MgHf2Ni4Al in P-3m1, (11-20) surface, 10.3 Å film / r2SCAN+rVV10 / specific surface energy 2.2 J/m2
SnGe₄Si in I4̄m2, No. 119 / r2SCAN meta-GGA / calculated lowest direct bandgap 0.179 eV
Zr₆GaAl in P6̄m2, No. 187, Al_Ga× center, 48 atoms per supercell / r2SCAN meta-GGA / DOS within ~0.4 eV of EF 0.837 states/eV per atom
CsYbI3 in Pnma, (001) surface, 16.6 Å film / GGA-PBEsol / CBM depth below vacuum 2.7 eV
MnPtCuAl in F4̄3m, No. 216, (110) face, slab thickness = 4.2 Å / HSE06 hybrid DFT / net magnetic moment μ 1.1 μB per atom
SrAg₅Al₇ in Imm2, No. 44, Pd_Ag center (12-fold site), 10% Pd doping / mBEEF / DOS within ~0.4 eV of EF 0.259 states/eV per atom
Ca₅Ga₂N₄ in Cmce, No. 64 / BEEF-vdW (remark: doubtful: it includes the strain energy of another functional's geometry) / formation energy -0.8 eV per atom
Sc₂Pt₅Zn in Pbam, No. 55 / r2SCAN meta-GGA / lattice constant a 5.591 angstrom / cell length b 11.10 angstrom / lattice parameter c 4.030 angstrom / density ρ 15.01 g/cm³ / average nearest-neighbor distance ⟨dNN⟩ 2.726 angstrom / separation of the closest pair of atoms 2.676 angstrom